| formula | system | functional | remark | result |
|---|---|---|---|---|
| a 6-atom Ni cluster on monolayer MoS2 | lowest form found, unreacted with the surface | rev-vdW-DF2 | the same calculation in r2SCAN+rVV10 missed its lab check; the program warned about an electronic state | E_bind per atom, free-atom reference (positive = stable) 3.56 eV |
| 2-atom Pt cluster on clean Si(100), p(2×2) asymmetric-dimer reconstruction | best structure found, including reacted configurations | rev-vdW-DF2 | the same calculation in r2SCAN+rVV10 missed its lab check; it reacts with the surface, and a lower structure may well be missing; the program warned about an electronic state | E_bind per atom, free-atom reference (positive = stable) 5.56 eV |
| W4 cluster adsorbed on the clean (-111) surface of monoclinic HfO2 | lowest-energy structure found, unreacted with the surface | HSE06+D3(BJ)//r2SCAN+rVV10 | the same calculation in r2SCAN+rVV10 missed its lab check | E_bind per atom, free-atom reference (positive = stable) 5.00 eV |
| a 4-atom Rh cluster on α-cristobalite SiO2(101) with 2.4 OSiMe3 and 2.4 OH per nm² | lowest form found, unreacted with the surface | HSE06+D3(BJ)//r2SCAN+rVV10 | the same calculation in r2SCAN+rVV10 missed its lab check; may include a change of the surface itself; an atom lies within the surface; rests on an intact structure that is metastable against reacting with the surface | E_bind per atom, free-atom reference (positive = stable) 2.38 eV; energy to split into supported clusters of 2 and 2 atoms 2.40 eV |
| TiN(100)-supported Pt_6 cluster (bare support) | lowest-energy structure found, unreacted with the surface | DFT (PBEsol) | the same calculation in r2SCAN+rVV10 missed its lab check; a larger cell may hold a lower, longer shape; the program warned about an electronic state | E_bind per atom, free-atom reference (positive = stable) 5.39 eV |